DFT results

Task: estimate the B3LYP-D4/C-PCM result for the first transition state in the aqueous oxidation of the Si-Si bond of Si(SiH3)(NH2)(OH)-SiH3 (a cluster model of silicon with nitrogen) by HO2⁻ (3 further explicit waters, etchant at 1 mol/L, multistep oxidation; at this point: Si-O forms).
Answer: Si-Si distance (bond to the leaving group) 2.346 Å, magnitude of the imaginary frequency 82 cm-1, Si-O distance (forming bond) 2.338 Å and angle between the forming bond and the bond to the leaving group 76 degrees

Q: What does transition-state theory on optB88-vdW//r2SCAN+rVV10 give for the reaction HfCp(NMe2)3 → C11H22HfN3* + H* (by C-H scission; HfCp(NMe2)3 = (cyclopentadienyl)tris(dimethylamido)hafnium) at a full inhibitor layer of 1,3-dimethylimidazol-2-ylidene (bound by IMe → C5H7N2* + ½ H2; 3.8 per nm²), less one molecule per cell, on bare Ru(0001) slab (10 Pa gas pressure, 1.57 nm² cell) (remark: not checked against measurements; a product has no bond to the surface, and might desorb; assumes that the H is carried off; with estimated vibrations)?
A: The log10 of the net rate per site in s⁻¹, ignoring competing reactions (150 °C) is -9.2, the log10 of the net rate per site in s⁻¹, ignoring competing reactions (250 °C) is -8.7 and the log10 of the net rate per site in s⁻¹, ignoring competing reactions (350 °C) is -8.4.

Q: What does rev-vdW-DF2 give for SiH2Cl2 adsorbed on the Rh(211) surface (remark: this method missed its lab check)?
A: The adsorption energy (negative if bound) is -0.89 eV and the formation energy (against HCl(g), SiH4(g) and H2(g)) is -2.48 eV.

Task: estimate the harmonic transition-state theory on rev-vdW-DF2 result for the conversion of adsorbed WBr5 and adsorbed SiI3 into adsorbed WBr4 and adsorbed SiBrI3 on Si-terminated tetragonal WSi2(112) (remark: this method missed its lab check on barriers; the surface itself rearranges; an adsorbate has partly split; only an estimate, as no saddle converged).
Answer: log10 of the backward rate constant in s⁻¹ (300 °C, per site at unit coverages) 1.4